{"compound": "β-Ga2O3", "system": "Hg at the Ga position (Hg_{Ga}), most favourable atomic arrangement for each defect charge", "method": "DD-r2SCAN", "remark": "the supercell may bias an open shell's anisotropy; not checked against measurements", "biaxial strain coefficient of the formation energy ((001) plane, tensile strain positive) in charge state +1, Fermi energy at the valence-band maximum [meV/%]": -150, "formation energy strain slope, uniaxial tension ∥ [100], q = +1, EF − E_VBM = 0 [meV/%]": -17}
{"compound": "monoclinic HfO2", "space_group": "#14", "system": "C at the O position paired with C at the O position (C_{O}–C_{O}), most favourable atomic arrangement for each defect charge", "method": "r²SCAN", "remark": "the supercell may bias an open shell's anisotropy; not checked against measurements", "biaxial strain coefficient of the formation energy ((001) plane, tensile strain positive) in charge state +1, Fermi energy at the valence-band maximum [meV/%]": -62, "formation energy strain slope, uniaxial tension ∥ [100], q = +1, EF − E_VBM = 0 [meV/%]": -44}
{"compound": "HfZrO4", "space_group": "Pc", "system": "W on Hf's site next to a vacancy of Hf, an ordered alloy, in its lowest form at each charge", "method": "DD-r2SCAN", "remark": "the supercell may bias an open shell's anisotropy; not checked against measurements", "biaxial strain coefficient of the formation energy ((001) plane, tensile strain positive) in charge state -3, Fermi energy at the valence-band maximum [meV/%]": -46, "formation energy strain slope, uniaxial tension ∥ [100], q = -3, EF − E_VBM = 0 [meV/%]": 40}
{"compound": "cubic MgO", "space_group": "#225", "system": "B at the Mg position paired with F at the O position (B_{Mg}–F_{O}), most favourable atomic arrangement for each defect charge", "method": "DD-r2SCAN", "remark": "the supercell may bias an open shell's anisotropy; not checked against measurements", "lower bound over defect orientations of the formation energy change per unit tensile biaxial strain in the (001) plane, charge +1, Fermi level at VBM [meV/%]": -69, "(dE_f/dε_∥)_max over orientations, (001) biaxial strain, tension positive, q = +1, EF = E_VBM [meV/%]": -23, "strain derivative of the defect formation energy for uniaxial stress along [110] (tensile strain positive), charge state +1, EF at the VBM, minimum over defect orientations [meV/%]": -67, "formation energy change per unit tensile strain under [110] uniaxial stress, highest value over orientations, q = +1, EF at the valence band maximum [meV/%]": 19}
{"compound": "β-Si3N4", "system": "Mg at the Si position paired with an O interstitial (Mg_{Si}–O_{i}), most favourable atomic arrangement for each defect charge", "method": "r²SCAN", "remark": "the supercell may bias an open shell's anisotropy; not checked against measurements", "biaxial strain coefficient of the formation energy ((001) plane, tensile strain positive) in charge state -1, Fermi energy at the valence-band maximum [meV/%]": -251, "strain derivative of the defect formation energy for uniaxial stress along [100] (tensile strain positive), charge state -1, EF at the VBM, minimum over defect orientations [meV/%]": -99, "formation energy change per unit tensile strain under [100] uniaxial stress, highest value over orientations, q = -1, EF at the valence band maximum [meV/%]": -57}
{"compound": "hexagonal La2O3", "space_group": "P-3m1", "system": "Fe on La's site, in its lowest form at each charge", "method": "DD-r2SCAN", "remark": "the supercell may bias an open shell's anisotropy; not checked against measurements", "biaxial strain coefficient of the formation energy ((001) plane, tensile strain positive) in charge state +1, Fermi energy at the valence-band maximum [meV/%]": 156, "strain derivative of the defect formation energy for uniaxial stress along [100] (tensile strain positive), charge state +1, EF at the VBM, minimum over defect orientations [meV/%]": 1, "formation energy change per unit tensile strain under [100] uniaxial stress, highest value over orientations, q = +1, EF at the valence band maximum [meV/%]": 45}
{"compound": "cubic Y2O3", "system": "O self-interstitial paired with the O self-interstitial (O_{i}–O_{i}), most favourable atomic arrangement for each defect charge", "method": "r²SCAN", "remark": "the supercell may bias an open shell's anisotropy; not checked against measurements", "lower bound over defect orientations of the formation energy change per unit tensile biaxial strain in the (001) plane, charge +1, Fermi level at VBM [meV/%]": -203, "(dE_f/dε_∥)_max over orientations, (001) biaxial strain, tension positive, q = +1, EF = E_VBM [meV/%]": -119, "strain derivative of the defect formation energy for uniaxial stress along [110] (tensile strain positive), charge state +1, EF at the VBM, minimum over defect orientations [meV/%]": -144, "formation energy change per unit tensile strain under [110] uniaxial stress, highest value over orientations, q = +1, EF at the valence band maximum [meV/%]": -6}
{"compound": "cubic In2O3", "system": "Mn at the In position (Mn_{In}), most favourable atomic arrangement for each defect charge", "method": "r²SCAN", "remark": "the supercell may bias an open shell's anisotropy; not checked against measurements", "lowest (most negative or least positive) strain derivative of the formation energy among defect orientations, (001) biaxial tension, q = 0 [meV/%]": 53, "maximum dE_f/dε over defect orientations for biaxial tensile strain in the (001) plane, charge state 0 [meV/%]": 70, "strain sensitivity of the defect formation energy under [110] uniaxial tensile stress, signed minimum over orientations (q = 0) [meV/%]": -23, "rate of change of the formation energy with uniaxial-stress tensile strain along [110], q = 0, highest value over orientations [meV/%]": 68}
{"compound": "monoclinic InGaZnO4", "space_group": "#10", "system": "Re at the Ga position (Re_{Ga}), cations ordered, energetically most favourable configuration at each charge", "method": "r²SCAN", "remark": "the supercell may bias an open shell's anisotropy; not checked against measurements", "biaxial strain coefficient of the formation energy ((001) plane, tensile strain positive) in charge state +2, Fermi energy at the valence-band maximum [meV/%]": 64, "formation energy strain slope, uniaxial tension ∥ [100], q = +2, EF − E_VBM = 0 [meV/%]": 3}
{"compound": "hafnon (HfSiO4)", "system": "Ge at the Hf position (Ge_{Hf}), most favourable atomic arrangement for each defect charge", "method": "HSEsol", "remark": "the supercell may bias an open shell's anisotropy; not checked against measurements", "biaxial strain coefficient of the formation energy ((001) plane, tensile strain positive) in charge state +1, Fermi energy at the valence-band maximum [meV/%]": 315, "strain derivative of the defect formation energy for uniaxial stress along [100] (tensile strain positive), charge state +1, EF at the VBM, minimum over defect orientations [meV/%]": 129, "formation energy change per unit tensile strain under [100] uniaxial stress, highest value over orientations, q = +1, EF at the valence band maximum [meV/%]": 169}
{"compound": "anatase TiO2", "space_group": "I41/amd", "system": "Ni on Ti's site, in its lowest form at each charge", "method": "HSE", "remark": "the supercell may bias an open shell's anisotropy; not checked against measurements", "biaxial strain coefficient of the formation energy ((001) plane, tensile strain positive) in charge state -2, Fermi energy at the valence-band maximum [meV/%]": -175, "formation energy strain slope, uniaxial tension ∥ [100], q = -2, EF − E_VBM = 0 [meV/%]": -70}
{"compound": "α-quartz SiO2", "space_group": "P3221", "system": "Mg on Si's site next to a vacancy of O, in its lowest form at each charge", "method": "HSE", "remark": "not checked against measurements", "slope of the defect formation energy versus biaxial strain in the (001) plane (tensile positive) for charge state 0 [meV/%]": -35, "strain sensitivity of the defect formation energy under [100] uniaxial tensile stress, signed minimum over orientations (q = 0) [meV/%]": -23, "rate of change of the formation energy with uniaxial-stress tensile strain along [100], q = 0, highest value over orientations [meV/%]": -7}
{"compound": "alpha-Al2O3", "space_group": "#167", "system": "Zr at the Al position (Zr_{Al}), most favourable atomic arrangement for each defect charge", "method": "r²SCAN", "remark": "the supercell may bias an open shell's anisotropy; not checked against measurements", "biaxial strain coefficient of the formation energy ((001) plane, tensile strain positive) in charge state -1, Fermi energy at the valence-band maximum [meV/%]": -508, "formation energy strain slope, uniaxial tension ∥ [100], q = -1, EF − E_VBM = 0 [meV/%]": -179}
{"compound": "monoclinic ZrO2", "space_group": "#14", "system": "Tc at the Zr position (Tc_{Zr}), most favourable atomic arrangement for each defect charge", "method": "DD-r2SCAN", "remark": "the supercell may bias an open shell's anisotropy; not checked against measurements", "slope of the defect formation energy versus biaxial strain in the (001) plane (tensile positive) for charge state 0 [meV/%]": 93, "strain derivative of the defect formation energy under uniaxial tension along [100], charge state 0 [meV/%]": -1}
{"compound": "cubic Sc2O3", "space_group": "Ia-3", "system": "Al on Sc's site, in its lowest form at each charge", "method": "r²SCAN", "remark": "the supercell may bias an open shell's anisotropy; not checked against measurements", "lower bound over defect orientations of the formation energy change per unit tensile biaxial strain in the (001) plane, charge +1, Fermi level at VBM [meV/%]": 47, "(dE_f/dε_∥)_max over orientations, (001) biaxial strain, tension positive, q = +1, EF = E_VBM [meV/%]": 109, "strain derivative of the defect formation energy for uniaxial stress along [110] (tensile strain positive), charge state +1, EF at the VBM, minimum over defect orientations [meV/%]": 6, "formation energy change per unit tensile strain under [110] uniaxial stress, highest value over orientations, q = +1, EF at the valence band maximum [meV/%]": 47}
{"compound": "Si-I", "system": "Mg interstitial (Mg_{i}), most favourable atomic arrangement for each defect charge", "method": "r²SCAN", "remark": "unreliable, as a carrier is only weakly bound", "slope of the defect formation energy versus biaxial strain in the (001) plane (tensile positive) for charge state 0 [meV/%]": -77, "strain derivative of the defect formation energy under uniaxial tension along [110], charge state 0 [meV/%]": -36}